Computed values

We ran transition-state theory on rev-vdW-DF2//r2SCAN+rVV10 on the reaction SiCl2(g) + Cl* → SiCl3* (insertion in a surface bond) at a surface Si atom on Cl-covered Si(110) (1.25 nm² cell) (remark: not checked against measurements; includes the strain of a crowded layer) and found that its log10 of the rate constant in s⁻¹ from the adsorbed state at 800 °C is 5.6.
When the etch step (*O)2Si(OH)2 + H2O(g) + H2O(g) → (*O)Si(OH)3 + *OH + H2O(g) (H2O breaking the Si-O back bond, with a second H2O as the proton's relay) on amorphous SiO2 slab with an areal density of 4.1 OH per nm² (Si site, starting Si-O bonds (Å): 1.60, 1.63, 1.64, 1.64, cell 1.45 nm²) is calculated with transition-state theory on ωB97M-V//r2SCAN+rVV10 (remark: r2SCAN+rVV10 missed its lab check on barriers; a higher saddle may lie on the way; one patch of a glass that a learned potential made; one site of one small amorphous model; the surface is metastable, as it has a lower form), the log10 of the rate constant (s⁻¹) from the adsorbed state at 25 °C is -10.3, the log10 of the rate constant (s⁻¹) from the adsorbed state at 250 °C is -1.7 and the log10 of the rate constant (s⁻¹) from the adsorbed state at 600 °C is 2.7.
We ran transition-state theory on ωB97M-V//r2SCAN+rVV10 on the reaction SiHCl3(g) + H* → SiHCl2* + HCl(g) (exchange with a surface group; the two bonds swap partners) at a surface Ge atom next to Si on hydrogen-terminated Si(001)-2×1 surface (2.36 nm² supercell) (remark: not checked against measurements) and found that its log10 of the rate constant in s⁻¹ from the adsorbed state at 800 °C is 3.8 and its log10 of the rate constant in s⁻¹ from the adsorbed state at 1000 °C is 5.2.